DFT results

| compound | symmetry | system | method | remark | E_f [eV/atom] |
|---|---|---|---|---|---|
| thiospinel ZnCo₂S₄ | - | - | MACE-MPA-0 (machine-learned potential) | - | -0.50 |
| TaVMoC₂ | R3m | - | GGA-PBE | - | -0.42 |
| W₇Re | C2/m | - | r2SCAN+rVV10 | doubtful: it includes the strain energy of another functional's geometry | 0.01 |
| BaSnPCl | R3m | - | GGA-PBE | doubtful: it includes the strain energy of another functional's geometry | -1.16 |
| Y3Sc4N7 | C2/m | C2/m order with 43% unlike pairs | GGA-PBE | - | -1.79 |
| La₄Mn₃Sb₈ | P-4m2 | - | GGA-PBE | - | -0.66 |
| HfNb₂CN₂ | P3m1 | - | SevenNet-0 (machine-learned potential) | - | -1.05 |
| Al₃N₂As | Imm2 | - | PBE+D4 | - | -0.94 |
| TiTa₂NbC₄ | C2/m | - | PET-MAD-S 1.6 (machine-learned potential) | - | -0.84 |
| Zr₃TaC₄ | Pm-3m | - | r²SCAN | - | -1.00 |
| CoPd | Pmm2 | spins ferromagnetic | GGA-PBE | doubtful: it includes the strain energy of another functional's geometry | 0.09 |
| MgZn2O3 | P3m1 | - | MACE-MPA-0 (machine-learned potential) | - | -1.96 |
| CoPt₇Si₈ | Pm | - | PET-OMat-S (machine-learned potential) | - | -0.65 |
| NbMo₂GeSi₅ | Cm | - | revTPSS | doubtful: it includes the strain energy of another functional's geometry | -0.58 |
| Ca₄As₂S | P3m1 | - | LDA | - | -1.11 |
| SnSi7C8 | P3m1 | - | GGA-PBE | doubtful: it includes the strain energy of another functional's geometry | -0.04 |